Computed values

According to DFT (r2SCAN), In5P2AsBi2 (R3m) (at the lattice parameters of In5P2AsSb2) has a mean distance to the nearest neighbour of 2.644 Å and a mean distance from the Bi site to its 4 nearest neighbours of 2.814 Å.
According to rVV10, AsSBr (P-1) (remark: without LO-TO splitting) has a highest zone-center phonon of 309 cm-1.
According to r2SCAN+rVV10, Heusler Co2MnTi (Fm-3m) (remark: doubtful) has a density of states within about 0.2 eV of the Fermi level of 0.350 states/eV per atom, a mean Fermi velocity of 4.039 10⁵ m/s, a spin polarisation near the Fermi level of 78.03 % and a largest spin moment on one atom of 3.384 μB.
At the DFT (r2SCAN) level, Cd5Hg3S8 (P3m1) ((0001) in-plane biaxial strain of -3%, no out-of-plane cell relaxation) shows a calculated smallest direct gap of 0.713 eV.